{"compound": "Rb2TiCl4Br2", "space_group": "I4/mmm, no. 139", "system": "biaxially strained by +1.6% in the (001) plane", "method": "GGA-PBEsol", "lowest Γ-point phonon frequency excluding acoustic modes (imaginary reported as negative) [1/cm]": 19.55}